Computed values

hybrid DFT (HSE06) gives the Ga vacancy in monoclinic Ga₂O₃ (charge -2, spin 1/2, on the Ga site with 4 O at a mean 1.84 Å, about Cs symmetry, nucleus: Ga with 6 O at 1.87 to 2.21 Å, part of the defect, 6.55 Å from the atom with the most spin) (remark: the state is in doubt; the isotropic part lacks core polarization) a ⁶⁹Ga A-tensor eigenvalue of least magnitude of -0.43 MHz, an intermediate-magnitude principal value of the ⁶⁹Ga hyperfine tensor of -0.63 MHz and a ⁶⁹Ga principal hyperfine coupling constant (largest in magnitude) of -0.68 MHz. hybrid DFT (HSE06) gives a Si dopant on a N site in GaN (charge 0, spin 1/2, about C1 symmetry, nucleus: Ga with 4 N at 1.92 to 1.95 Å, 5.0 Å from the atom with the most spin) (remark: the isotropic part lacks core polarization) a ⁶⁹Ga A-tensor eigenvalue of least magnitude of 13.2 MHz, an intermediate-magnitude principal value of the ⁶⁹Ga hyperfine tensor of 14.2 MHz and a ⁶⁹Ga principal hyperfine coupling constant (largest in magnitude) of 23.2 MHz.